Calculated properties

tetragonal MgLuNS in P4/mmm, lattice fixed to that of MgScNS
functional: GGA-PBEsol
remark: without LO-TO splitting
highest optical phonon frequency at Γ: 465 cm^-1

orthorhombic BaCaIrAgN in Imma, under biaxial strain of +1% in the (001) plane, other dimensions fixed
functional: HSE
remark: without LO-TO splitting
highest optical phonon frequency at Γ: 772 cm^-1

tetragonal intermetallic TaZnGaAl in I-4m2
functional: HISS
remark: without LO-TO splitting
highest optical phonon frequency at Γ: 381 cm^-1

rhombohedral CdPb3Se3Te in R3m
functional: SevenNet-l3i5 (machine-learned potential)
remark: without LO-TO splitting
highest optical phonon frequency at Γ: 164 cm^-1

orthorhombic intermetallic NbTaAl in Imma, lattice fixed to that of NbWAl
functional: PET-OMat-S (machine-learned potential)
remark: without LO-TO splitting
highest optical phonon frequency at Γ: 514 cm^-1

Sc6NiRu2Ir3 in C2/m, +2% uniaxial strain along [010]
functional: CHGNet 0.3.0 (machine-learned potential)
remark: without LO-TO splitting
highest optical phonon frequency at Γ: 185 cm^-1

orthorhombic ZrSi2CGe2 in Imm2, under biaxial strain of +3% in the (100) plane, other dimensions fixed
functional: GGA-PBEsol
remark: without LO-TO splitting
highest optical phonon frequency at Γ: 795 cm^-1

orthorhombic intermetallic WMoRhPt in Pmmm
functional: MACE-MPA-0 (machine-learned potential)
remark: without LO-TO splitting
highest optical phonon frequency at Γ: 176 cm^-1

orthorhombic GaBiSe4 (gallium bismuth selenide) in Cmmm
functional: SevenNet-l3i5 (machine-learned potential)
remark: without LO-TO splitting
highest optical phonon frequency at Γ: 198 cm^-1

BaAgBi in P63/mmc
functional: PET-OMat-S (machine-learned potential)
remark: without LO-TO splitting
highest optical phonon frequency at Γ: 115 cm^-1

trigonal ZrGe2O6 in P-31m
functional: PET-OMAD-S (machine-learned potential)
remark: without LO-TO splitting
highest optical phonon frequency at Γ: 741 cm^-1

cubic Ca2AuAs (calcium gold arsenide) in Fm-3m
functional: GGA-PBEsol
remark: without LO-TO splitting
highest optical phonon frequency at Γ: 195 cm^-1